Compound  Space group  Case  lab value  Method  Remark  Result
In4Al2P3As3  P3m1, no. 156  Fe_Al (site 1 of 2), substituted fraction x = 1/8  -  r2SCAN+rVV10  -  total spin moment per cell 5 μB; max. atomic spin moment ms 3.680 μB
rhombohedral In2O3(11-20)  -  5.5 Å thick  bulk In2O3 (bixbyite, Ia-3): band gap 2.9 eV  r2SCAN  -  theoretical minimum direct energy gap 1.293 eV
V2Mo2Ge3Si5  Amm2, no. 38  -  -  r2SCAN+rVV10  -  density of states within about 0.4 eV of the Fermi energy 0.339 states/eV per atom
PdZrWSe6  -  W_Se⁰ (site 6 of 6) in a sheet, cell size N_atoms = 27  -  LDA  -  density of states within about 0.4 eV of the Fermi energy 0.343 states/eV per atom
La2Zn3MnGe4  P-4m2, no. 115  Mn_i⁰, 30-atom cell, chemical potentials of the pure elements  -  r2SCAN+rVV10  doubtful: it includes the strain energy of another functional's geometry  defect formation enthalpy ΔHf 2.13 eV
V4Rh5  I4/mmm  (110) surface, 11.3 Å film  -  LDA  -  density of states within about 0.2 eV of the Fermi energy 1.256 states/eV per atom; spin polarisation of the electronic states near the Fermi level 29.60 %; max. atomic spin moment ms 1.391 μB
SrPt2In2  P-1, no. 2  -  -  PBEsol  -  density of states within about 0.4 eV of the Fermi energy 0.475 states/eV per atom
Hf2TaS4Se2  P-3m1  Sb substituting for S (site 2 of 2), 1 in 16  -  LDA  doubtful: it includes the strain energy of another functional's geometry  substitutional energy 3.25 eV
Co2Pt(001)  I4_1/amd, no. 141  16.4 Å thick  -  N12  -  workfunction 4.76 eV
Ca6PdSb2  P-62m, no. 189  P_Sb, substituted fraction x = 1/6  -  rMS-RPBEl  -  density of states within about 0.4 eV of the Fermi energy 0.557 states/eV per atom
Sr2SnO4  P42/ncm  Hf substituting for Sn, 1 in 4  -  r2SCAN+D3(BJ)-ATM  -  substitutional energy -5.63 eV
Ca9Bi3N2  P-3m1, no. 164  V_N⁰, cell size N_atoms = 28  -  PBEsol  -  density of states within about 0.4 eV of the Fermi energy 0.505 states/eV per atom
Fr2Na3I5  C2/m, no. 12  -  -  r2SCAN  -  electron effective mass m* 0.31 m_e
Eu2Hf2O7 pyrochlore  -  N_O (next to 4 Eu), substituted fraction x = 1/28  -  HSE06  -  total spin moment per cell 47 μB; max. atomic spin moment ms 5.974 μB
In7P5Sb2  R3m  neutral P vacancy (site 4 of 5), 42-atom cell  -  N12  -  theoretical HOMO-LUMO gap 0.000 eV
Zr3Ni4As2Sb2  I-42m, no. 121  -  -  r2SCAN  -  harmonic average of the effective mass of holes over crystal directions 1.495 m_e